Calculated properties

AuSn3 in Pm-3m by DFT (PBEsol) → mean atomic volume 24.0 Å3/atom
SnZrSrBaO6 in P4_2/mmc by DFT (PBEsol) → mean atomic volume 14.0 Å3/atom